When the (10-10) AlN surface (film 10.8 angstroms in thickness) is calculated with HSE06@PBE, the ionization potential is 6.53 eV. When AlN (P63mc) is measured, the ionisation energy is 9.5 eV (air-exposed epitaxial film, unchanged after sputter and anneal, synchrotron ARUPS). We ran DFT (r2SCAN) on chalcostibite CuSbS2 and found that its calculated band gap is 0.96 eV. When it is measured, the band gap is 1.5 eV (direct, p-type). We ran TPSS on the (110) tetragonal Pb2TeS surface in P4/mmm, No. 123 (film 9.5 angstroms in thickness) (remark: doubtful: it includes the strain energy of another functional's geometry) and found that its surface energy per unit area is 0.16 J m-2. We ran DFT-PBE on the (110) tetragonal Sc3In2N5 surface in I4/mmm, No. 139 (film 9.1 angstroms in thickness) and found that its CBM depth below vacuum is 3.02 eV. We ran HSEsol on the (100) orthorhombic Al2PAs surface in Pmn2_1, No. 31 (film 7.9 angstroms in thickness) and found that its ionization potential is 6.09 eV. When cubic Mg2OsH6 in Fm-3m, No. 225 is calculated with DFT-PBEsol, the formation energy per atom is -0.40 eV/atom. When a Ga_Ti center in orthorhombic TiSiO4 in Cmmm, No. 65 (1 in every 4 substituted) is calculated with MACE-MPA-0 (machine-learned potential), the substitution energy E_sub is 4.77 eV. We ran DFT (LDA) on trigonal PtSeTe in P3m1, No. 156 and found that its N(E) within ~0.2 eV of EF is 0.345 states/eV per atom and its Fermi velocity averaged over the Fermi surface is 5.134 10⁵ m/s. When orthorhombic SnHfSi2O8 in Imm2, No. 44 is calculated with DFT (r2SCAN), the calculated band gap is 3.72 eV. We ran DFT-PBEsol on the (110) tetragonal TaRuNiAl surface in P4mm, No. 99 (film 6.4 angstroms in thickness) and found that its N(E) within ~0.2 eV of EF is 0.845 states/eV per atom. When a 2D form of SnGeH (outermost H replaced by F) is calculated with DFT-PBE, the E_vac − EF is 6.67 eV. We ran DFT-PBEsol on In2Ga3Al2As7 in P1 and found that its lattice parameter a is 4.102 Å, its unit cell dimension b is 7.089 Å and its lattice parameter c is 12.31 Å. When the (0001) epsilon-In2S3 surface (film 8.8 angstroms in thickness) is calculated with DFT-PBEsol, the mean nearest-neighbor separation is 2.572 Å, the geometric slab thickness excluding atomic radii is 6.018 Å and the minimum atomic pair distance r_min is 2.509 Å. When a Cl_Br center in cubic CsK3Br4 in Im-3m, No. 229 (1 in every 16 substituted) is calculated with DFT (LDA), the calculated widest gap in the density of states around EF is 3.588 eV and the calculated E_gap (HOMO-LUMO) is 3.588 eV. We ran rev-vdW-DF2 on rhombohedral Si5C2Ge3 in R3m, No. 160 and found that its N(E) within ~0.4 eV of EF is 0.146 states/eV per atom. We ran DFT-PBEsol on Cd2HgS3 in Imm2 (under -0.75% of biaxial strain in the (001) plane) and found that its lattice parameter a is 4.104 Å, its unit cell dimension b is 12.30 Å and its lattice parameter c is 5.900 Å.